Computed values

r²SCAN predicts that the lithium magnesium palladium germanide Li2MgPd2Ge (space group P3m1, trigonal) has a ΔE_f of -0.49 eV/atom. r²SCAN predicts that LuCoZnGa4 (space group P4/mmm) has a ΔE_f of -0.41 eV/atom. r²SCAN gives the Lu-Ru-Al compound Lu3RuAl5 (space group P-62m, hexagonal) a volume per atom of 19.3 Å³/atom. r2SCAN+rVV10 predicts that the scandium indium telluride ScInTe2 (space group R-3m, rhombohedral) has a shear modulus of 24.4 GPa and a Young's modulus of 60 GPa. r2SCAN+U predicts that MnCr2O2F4 (space group P42/mnm) has a max. AM spin splitting of 0.29 eV, a mean altermagnetic spin-splitting energy ⟨ΔE⟩ of 0.079 eV and an energy of the lowest non-altermagnetic order relative to the lowest altermagnetic order of 4.2 meV per magnetic atom. HSE06 predicts that LiAlSiI4Br4 (space group P213, cubic) has a theoretical band gap E_g of 3.82 eV. r²SCAN predicts that La6Pd7Bi6 (space group Cm) has a mass per unit volume of 9.31 g/cm^3, an E_hull (compound itself excluded from the hull) of 38 meV per atom and an E_coh of 4.49 eV/atom. r2SCAN+rVV10 gives the manganese fluoride MnF4 (space group Cmce, orthorhombic) a max. AM spin splitting of 0.05 eV, a mean altermagnetic spin-splitting energy ⟨ΔE⟩ of 0.013 eV and an energy of the lowest non-altermagnetic order relative to the lowest altermagnetic order of -0.1 meV per magnetic atom.